DFT results

R3m-phase InGaZnO4 doped on the O site at I/(I + O) = 6.25 at.% (3.1×10²¹ I atoms/cm³), crystal with Ga and Zn in separate layers, periodic array of neutral dopants, site beside 1 Ga and 3 Zn, at the undoped r2SCAN lattice, no spin-orbit coupling by LAK on r²SCAN geometries (remark: not checked against measurements; the structure may be peculiar to so small a cell; its carriers are neither clearly free nor bound; the valence band edge is ill-defined) -> mean energy of the I p level in the valence band (above the valence band edge) -0.13 eV, bottom of the I p level in the valence band (above the valence band edge) -0.51 eV, top of the I p level in the valence band (above the valence band edge) 0.09 eV, filling of the I p level in the valence band 100 %, share on I of the I p level in the valence band 30 %